Computed values

LC-ωPBE-D3(BJ)/SMD//B3LYP-D4 with no outer waters run on the aqueous conversion of [BiF2(OH)(H2O)2] (distorted square pyramidal, singlet) to [BiF2(OH)] (trigonal pyramidal, singlet), balanced by liquid water (remark: not checked against measurements) finished: ΔG⦵ at 25 °C = -12.5 kJ mol⁻¹
PBE0-D3(BJ)/SMD//B3LYP-D4 with no outer waters run on aqueous conversion of [Zr(C2H3O2)2(OH)2(H2O)] (distorted pentagonal bipyramidal, singlet, ligand bound by 4 carboxyl O) to [Zr(C2H3O2)2(OH)2(H2O)2] (octahedral, singlet, ligand bound by 2 carboxyl O), balanced by liquid water; ligand, in any protonation state: acetate (remark: not checked against measurements) finished: ΔG⦵ at 25 °C = 1.7 kJ mol⁻¹